r²SCAN+rVV10 predicts that tetragonal (P42/nmc) ZrO2 with Be on 9.38% of the cation sites and compensating vacancies on 4.69% of the O sites (stress-free, one quasi-random Zr29Be3O61 cell) (remark: not checked against measurements; the tetragonal cell is distorted, and is tetragonal only on average) has an arithmetic mean of the Voigt and Reuss bulk moduli of 192 GPa and a modulus of rigidity (Hill average) of 76 GPa.
r²SCAN+rVV10 gives scandium and tungsten co-doped tetragonal-phase HfO2 (P42/nmc), at 6.25% and 3.12% of cation sites, respectively (unstressed, disorder represented by a single Hf29Sc2WO64 quasirandom cell) (remark: not checked against measurements) an arithmetic mean of the Voigt and Reuss bulk moduli of 192 GPa and a modulus of rigidity (Hill average) of 51 GPa.
r²SCAN+rVV10 predicts that polar orthorhombic (Pca2_1) ZrO2, La on 6.25% of cation sites, Gd on 6.25% of cation sites, compensating O vacancies on 3.12% of O sites (unstressed, disorder represented by a single Zr28La2Gd2O62 quasirandom cell) (remark: not checked against measurements; the polar phase is strongly distorted; uncertain, as one strain is very soft) has an arithmetic mean of the Voigt and Reuss bulk moduli of 192 GPa and a modulus of rigidity (Hill average) of 70 GPa.
HSE predicts that polar orthorhombic ZrO2 with Ge substituting for 6.25% of the cations (unstressed, disorder represented by a single Zr30Ge2O64 quasirandom cell) (remark: not checked against measurements) has an arithmetic mean of the Voigt and Reuss bulk moduli of 181 GPa and a modulus of rigidity (Hill average) of 86 GPa.
GGA-PBEsol gives polar orthorhombic (Pca21) Hf0.5Zr0.5O2 with Ga on 6.25% of the cation sites, Sc on 6.25% of the cation sites and compensating vacancies on 3.12% of the O sites (stress-free, one quasi-random Hf14Zr14Ga2Sc2O62 cell) (remark: not checked against measurements; a more distorted form of the stress-free polar phase is lower) an arithmetic mean of the Voigt and Reuss bulk moduli of 187 GPa and a modulus of rigidity (Hill average) of 85 GPa.
r²SCAN+rVV10 predicts that manganese-doped Hf0.5Zr0.5O2 in the polar Pca2_1 phase, Mn on 3.12% of cation sites with compensating V_O on 1.56% of O sites (unstressed, disorder represented by a single Zr16Hf15MnO63 quasirandom cell) (remark: not checked against measurements) has an arithmetic mean of the Voigt and Reuss bulk moduli of 214 GPa and a modulus of rigidity (Hill average) of 107 GPa.
r²SCAN gives polar orthorhombic (Pca2_1) ZrO2, La on 6.25% of cation sites, Y on 6.25% of cation sites, compensating O vacancies on 3.12% of O sites (unstressed, disorder represented by a single Zr28La2Y2O62 quasirandom cell) (remark: not checked against measurements; the polar phase is strongly distorted) an arithmetic mean of the Voigt and Reuss bulk moduli of 197 GPa and a modulus of rigidity (Hill average) of 77 GPa.
HSE gives polar orthorhombic (Pca21) HfO2 with Lu on 6.25% of the cation sites and Nb on 6.25% of the cation sites (unstressed, disorder represented by a single Hf28Lu2Nb2O64 quasirandom cell) (remark: not checked against measurements) an arithmetic mean of the Voigt and Reuss bulk moduli of 211 GPa and a modulus of rigidity (Hill average) of 114 GPa.
r²SCAN gives polar orthorhombic (Pca21) Hf0.5Zr0.5O2 with Sc on 6.25% of the cation sites and Ta on 6.25% of the cation sites (unstressed, disorder represented by a single Hf14Zr14Sc2Ta2O64 quasirandom cell) (remark: not checked against measurements) an arithmetic mean of the Voigt and Reuss bulk moduli of 208 GPa and a modulus of rigidity (Hill average) of 111 GPa.
r²SCAN+rVV10 predicts that polar orthorhombic (Pca21) HfO2 with N on 1.56% of the anion sites and F on 1.56% of the anion sites (fully relaxed Hf32O62NF supercell) (remark: not checked against measurements) has an arithmetic mean of the Voigt and Reuss bulk moduli of 230 GPa and a modulus of rigidity (Hill average) of 120 GPa.
r²SCAN+rVV10 predicts that polar orthorhombic Hf0.25Zr0.75O2 with Ce substituting for 3.12% of the cations (unstressed, disorder represented by a single Zr24Hf7CeO64 quasirandom cell) (remark: not checked against measurements) has an arithmetic mean of the Voigt and Reuss bulk moduli of 214 GPa and a modulus of rigidity (Hill average) of 110 GPa.
r²SCAN+rVV10 gives monoclinic P21/c Hf0.5Zr0.5O2 co-doped with La (12.5%) and W (6.25%) on the cation sublattice (unstressed, disorder represented by a single Hf13Zr13La4W2O64 quasirandom cell) (remark: not checked against measurements; the monoclinic phase is strongly distorted) an arithmetic mean of the Voigt and Reuss bulk moduli of 160 GPa and a modulus of rigidity (Hill average) of 63 GPa.
r²SCAN gives polar orthorhombic (Pca21) ZrO2 with Sr on 3.12% of the cation sites and Ta on 6.25% of the cation sites (unstressed, disorder represented by a single Zr29Ta2SrO64 quasirandom cell) (remark: not checked against measurements) an arithmetic mean of the Voigt and Reuss bulk moduli of 195 GPa and a modulus of rigidity (Hill average) of 102 GPa.
r²SCAN+rVV10 gives polar orthorhombic (Pca21) HfO2 with Gd on 6.25% of the cation sites and Nb on 6.25% of the cation sites (unstressed, disorder represented by a single Hf28Gd2Nb2O64 quasirandom cell) (remark: not checked against measurements) an arithmetic mean of the Voigt and Reuss bulk moduli of 219 GPa and a modulus of rigidity (Hill average) of 114 GPa.
HSE gives manganese-doped ZrO2 in the polar Pca2_1 phase, Mn on 3.12% of cation sites with compensating V_O on 1.56% of O sites (unstressed, disorder represented by a single Zr31MnO63 quasirandom cell) (remark: not checked against measurements) an arithmetic mean of the Voigt and Reuss bulk moduli of 202 GPa and a modulus of rigidity (Hill average) of 102 GPa.
r²SCAN+rVV10 gives tetragonal ZrO2:Ce (P42/nmc, Ce at 25% of cations) (unstressed, disorder represented by a single Zr24Ce8O64 quasirandom cell) (remark: not checked against measurements) an arithmetic mean of the Voigt and Reuss bulk moduli of 177 GPa and a modulus of rigidity (Hill average) of 69 GPa.